* intermetallic Ni2CuAl4 [R3m], neutral copper-on-nickel antisite defect (CuNi) (next to 3 Al, 3 Cu and 6 Ni), simulation box of 28 atoms: LDA electronic density of states near the Fermi level (within about 0.4 eV) 0.440 states/eV per atom